trigonal MgZn2O3 (P3m1, no. 156), under an applied pressure of 8 GPa; PBEsol; V/N 11 A^3/atom
tetragonal ordered Ba0.5Sr0.5ZrO3 (P4/mmm, no. 123), under an applied pressure of 1.5 GPa; HSE06@PBE; theoretical direct gap Eg,dir 5.191 eV
cubic silver(I) oxide; B3LYP; theoretical band gap 1.6 eV; vs experiment: band gap = 1.4 eV
monoclinic YScGa4N6 (Cm, no. 8), (100) in-plane biaxial strain of -1.6%; PET-OMAD-S (machine-learned potential); V/N 12 A^3/atom